Simulation summary

| formula | case | functional | Sn–ligand Wiberg bond order (amine N donor) | minimum Sn–water Wiberg bond order | WBI_max(Sn–OH₂) |
|---|---|---|---|---|---|
| aqueous [Sn(C2H8N2)(H2O)2]²⁺ | distorted seesaw, singlet, ligand bound by 2 amine N; ligand, in any protonation state: ethylenediamine | ωB97M-V/SMD//B3LYP-D4 with no outer waters | 0.47 | 0.23 | 0.25 |